compound & case & theory & remark & result \\
\hline
a free-standing (011) film of 8 cation layers cut from polar orthorhombic (Pca21) HfO2 & polar axis c, with 2 × (F⁻ added on the positive face and O replaced by F on the negative face) per 37 Å² cell & r2SCAN+rVV10 & not checked against measurements; it may have no barrier to the lower form; only metastable & mean Bader charge of the cations in cation layer 1 from the face the polarization points toward 2.64 e; mean Bader charge of the cations in cation layer 2 from the face the polarization points toward 2.66 e; mean Bader charge of the cations in cation layer 3 from the face the polarization points toward 2.65 e; mean Bader charge of the cations in cation layer 4 from the face the polarization points toward 2.66 e; mean Bader charge of the cations in cation layer 5 from the face the polarization points toward 2.66 e; mean Bader charge of the cations in cation layer 6 from the face the polarization points toward 2.66 e \\
free-standing Hf$_{0.5}$Zr$_{0.5}$O$_{2}$ slab (parent phase: polar orthorhombic Pca21, orientation: (111), cation layers: 5) & polar axis c, Hf and Zr in alternate planes, in-plane lattice relaxed, with areas as cut, with 1 × (OH⁻ added on the positive face and H⁺ added on the negative face) per 45 Å² cell & r2SCAN+rVV10 & not checked against measurements & mean Bader charge of the cations in cation layer 1 from the face the polarization points toward 2.65 e; mean Bader charge of the cations in cation layer 2 from the face the polarization points toward 2.67 e; mean Bader charge of the cations in cation layer 3 from the face the polarization points toward 2.67 e; mean Bader charge of the cations in cation layer 4 from the face the polarization points toward 2.67 e; mean Bader charge of the cations in cation layer 5 from the face the polarization points toward 2.64 e \\
freestanding (001)-oriented monoclinic ZrO$_{2}$ (P21/c) thin film with a thickness of 8 cation layers & H$_{2}$O uptake: 2 per 27 Å² per face & r2SCAN+rVV10 & not checked against measurements & mean QTAIM charge of the cations in cation plane 1 from the surface (top and bottom averaged) 2.67 e; mean QTAIM charge of the cations in cation plane 2 from the surface (top and bottom averaged) 2.67 e; mean QTAIM charge of the cations in cation plane 3 from the surface (top and bottom averaged) 2.67 e; mean QTAIM charge of the cations in cation plane 4 from the surface (top and bottom averaged) 2.67 e \\